thermal ALD of Ru on Ru(0001) from Ru(PF3)5, then H2O (doses: 10 Pa for 2 s then 100 Pa for 10 s, with 5 s purges) was studied in a mean-field microkinetic model on r2SCAN+rVV10//rev-vdW-DF2 (worse than guessing on published processes) (remark: this model missed its lab check; no growth of Ru, with solid RuO2 favoured; that may be false, as this functional puts deposition too far uphill), where its net Ru GPC at 300 °C equals 0.0054 atoms/nm².